{"formula": "monoclinic Ag2InRhF8", "sg": "Cm", "xc": "r²SCAN+rVV10", "volumetric mass density [g cm⁻³]": 5.62, "formation energy with respect to competing phases [meV/atom]": 65, "cohesive energy per atom [eV atom⁻¹]": 3.73}
{"formula": "tetragonal La3ScSb3", "sg": "I4/mmm", "xc": "r²SCAN+rVV10", "remark": "the magnetic order is undecided", "max. atomic moment [μ_B]": 0.69, "saturation magnetization [T]": 0.00, "absolute DOS spin polarization at EF [%]": 0.0, "energy by which FM order is favored over the best competing order [meV per magnetic atom]": -2}